Calculated properties

We ran LAK ΔSCF on r2SCAN geometries on the nearest metal to an H on metal at an O vacancy holding two H (charge +2) in a-InGaZnO$_{4}$ obtained at a quenching rate of 270 K ps⁻¹ (remark: not checked against measurements; a learned potential made the glass; some sites include a lasting rearrangement of the glass) and found that its scatter (1σ) of the core-level Ga 2p binding-energy shift (over 5 sites where that is Ga) is 0.21 eV.

We ran r2SCAN ΔSCF on the nearest metal to an H on metal at an O vacancy holding one H (charge +1) in a-InGaZnO (In:Ga:Zn = 4:2:3) (remark: not checked against measurements; a learned potential made the glass; some sites include a lasting rearrangement of the glass) and found that its scatter (1σ) of the core-level Ga 2p binding-energy shift (over 7 sites where that is Ga) is 0.13 eV and its scatter (1σ) of the core-level Zn 2p binding-energy shift (over 4 sites where that is Zn) is 0.10 eV.

When a metal with a share of the trapped electrons at an O vacancy holding one H (charge -1; with two electrons trapped on metals) in amorphous In-Ga mixed oxide with a molar In-to-Ga ratio of 3:1 is calculated with r2SCAN ΔSCF (remark: not checked against measurements; a learned potential made the glass; most sites may ionize in a larger cell; most sites are probably less stable than at charge +1), the scatter (1σ) of the core-level Ga 2p binding-energy shift (over 6 sites where that is Ga) is 0.27 eV.

We ran r2SCAN ΔSCF on a metal with a share of the trapped electrons at interstitial H (charge -1; with two electrons trapped on metals) in amorphous Ga-Zn mixed oxide with a molar Ga-to-Zn ratio of 1:1 (remark: not checked against measurements; a learned potential made the glass; some sites may ionize in a larger cell; most sites include a lasting rearrangement of the glass; most sites are probably less stable than at charge +1) and found that its scatter (1σ) of the core-level Ga 2p binding-energy shift (over 6 sites where that is Ga) is 0.32 eV and its scatter (1σ) of the core-level Zn 2p binding-energy shift (over 10 sites where that is Zn) is 0.40 eV.

When the nearest metal to an H on metal at an O vacancy holding one H (charge -1; with two electrons trapped on metals) in amorphous-phase Ga$_{2}$O$_{3}$ is calculated with r2SCAN ΔSCF (remark: not checked against measurements; a learned potential made the glass; some sites include a lasting rearrangement of the glass; most sites are probably less stable than at charge +1), the scatter (1σ) of the core-level Ga 2p binding-energy shift (over 10 sites where that is Ga) is 0.28 eV.

When a metal with a share of the trapped electrons at an O vacancy holding one H (charge -1; with two electrons trapped on metals) in a-InGaZnO (In:Ga:Zn = 2:3:1) is calculated with r2SCAN ΔSCF (remark: not checked against measurements; a learned potential made the glass; most sites may ionize in a larger cell; most sites are probably less stable than at charge +1), the scatter (1σ) of the core-level Ga 2p binding-energy shift (over 5 sites where that is Ga) is 0.22 eV.

We ran r2SCAN ΔSCF on the metal atom (of those within 4 Å) whose 1s level changes most at interstitial H (charge +1) in amorphous In-Ga mixed oxide with a molar In-to-Ga ratio of 1:2 (remark: not checked against measurements; a learned potential made the glass; some sites include a lasting rearrangement of the glass) and found that its scatter (1σ) of the core-level Ga 2p binding-energy shift (over 7 sites where that is Ga) is 0.24 eV.

When the nearest metal to an H on metal at interstitial H (charge -1) in a-InGaZnO (In:Ga:Zn = 1:1:4) is calculated with r2SCAN ΔSCF (remark: not checked against measurements; a learned potential made the glass; some sites include a lasting rearrangement of the glass; most sites probably have a lower form), the scatter (1σ) of the core-level Ga 2p binding-energy shift (over 4 sites where that is Ga) is 0.33 eV and the scatter (1σ) of the core-level Zn 2p binding-energy shift (over 10 sites where that is Zn) is 0.15 eV.

When the nearest metal to an H on metal at interstitial H (charge -1) in amorphous Ga-Zn oxide (Ga:Zn = 2:1) is calculated with HSE06 ΔSCF on r2SCAN geometries (remark: not checked against measurements; a learned potential made the glass; most sites include a lasting rearrangement of the glass; most sites probably have a lower form), the scatter (1σ) of the core-level Ga 2p binding-energy shift (over 4 sites where that is Ga) is 0.33 eV.